Calculated properties

Formula, Space group, Case, Method, Remark, Electron affinity [eV]
CuTa2O6, P-1, "(001) surface, 5.9 Å film", r2SCAN+SOC, not the ground state, 3.7
Na2ZnPH(1 0 0) slab, #11, 6.0 Å thick film, r²SCAN, -, 1.0
CsHSe(0 1 0) slab, #11, 11.1 Å thick film, mBEEF, -, 1.4
RbCa2Cl5(1 0 0) slab, #71, 6.3 Å thick film, GGA-PBEsol, -, 2.2
TlCuTiTe3(0 1 0) slab, #11, 7.8 Å thick film, HSEsol, doubtful: this k-mesh is coarse for a metal, 4.1
cesium hydride(10-10) slab, #194, 18.6 Å thick film, HSE06, -, 0.4
YHSe2, -, "neutral vacancy on the Se sublattice (3-fold site) in a sheet, 32-atom supercell", LDA, doubtful, 4.4
dibarium silicide(0 1 0) slab, #62, 7.9 Å thick film, HSE06, doubtful, 2.1
Hg3Se2Te(0 1 0) slab, #9, 20.0 Å thick film, mBEEF, -, 5.3
Pb2CdSn2S5, R-3m, "(11-20) surface, 4.1 Å film", LDA, -, 3.6
TeAsCl, #156, "atomically thin sheet, thickness of 2 layers", LDA+SOC, doubtful, 4.0
Bi2O2BrI, #99, "atomically thin sheet, 1 ML", rVV10, doubtful, 5.2
LiCaSb(0 0 1) slab, #62, 4.1 Å thick film, HSE06, -, 1.9
CsSrSbBr6(11-20) slab, #149, 3.8 Å thick film, HSE06, "doubtful: the cells may differ in a second way, such as a distortion that only some of them made, so their differences needn't come from the stated change", 3.8
silicon(0 0 1) slab, #11, "slab thickness 15.7 Å, H-passivated", WC, -, 3.9
CrAlSe3, #11, "atomically thin sheet, 1 ML", HSE06, -, 4.5